Cu2HgO4 [I41/amd] / DFT (r2SCAN) / distance to the next valence band 0.00 eV
orthorhombic WK2Se4 [Pnma, orthorhombic] / r2SCAN+rVV10 / electrons per atom (filled shells, K 3p) 6.0 / band centre from the valence band top (filled shells, K 3p) -13.47 eV / electrons per atom (filled shells, W 5d) 4.7 / electrons per atom (filled shells, Se 4p) 4.6 / band centre from the valence band top (filled shells, Se 4p) -2.05 eV
Sc3Hf2Si4 [P41212] / DFT (r2SCAN) / elastic constant (C11) 214 GPa / elastic constant (C12) 82.2 GPa / elastic constant (C13) 65.9 GPa / elastic constant (C33) 216 GPa / elastic constant (C44) 66.5 GPa / elastic constant (C66) 98.9 GPa
triclinic Cd2(BO3)(OH)·H2O [P1, triclinic] / DFT (r2SCAN) / formation energy -1.47 eV/atom
Ti4SiAsN2 [P-6m2] / DFT (r2SCAN) / electrons per atom (filled shells, As 4p) 3.6 / band centre from the Fermi level (filled shells, As 4p) -3.90 eV / electrons per atom (filled shells, N 2p) 4.1 / band centre from the Fermi level (filled shells, N 2p) -5.59 eV
rhombohedral GaZr2P3O12 [R-3c, rhombohedral] / DFT (r2SCAN) / electron effective mass 4.50 m_e
orthorhombic WNb5 [Cmmm, orthorhombic] / DFT (r2SCAN) / interband ε2 (3 eV) 20 / interband ε2 (5 eV) 25
monoclinic IrBa2O4 [P21/c, monoclinic] / DFT (r2SCAN) / magnetic moment 0.00 μB/atom
cubic AgPt7 [Fm-3m, cubic] / DFT (r2SCAN) / states at the Fermi level per eV per atom of its element (Pt 5d) 1.34 / states at the Fermi level per eV per atom of its element (Ag 4d) 0.067
Ba3Nb2S9 [P21/c] / r2SCAN+rVV10 / energy above hull 0.0 meV/atom / cohesive energy 5.10 eV/atom / density 4.16 g/cm³
CaSn2O5 [Cmcm] / DFT (r2SCAN) / shear modulus 48.8 GPa / Young's modulus 131 GPa / Poisson ratio 0.35 / density 5.21 g/cm³ / hydrostatic bulk modulus 142 GPa / universal anisotropy index 0.98
triclinic W2RuSe4 [P-1, triclinic] / DFT (r2SCAN) / electron mass (at 12° from c) 0.74 m_e / electron mass (at 13° from a) 0.89 m_e / electron mass (at 15° from the normal to the ac plane) 3.9 m_e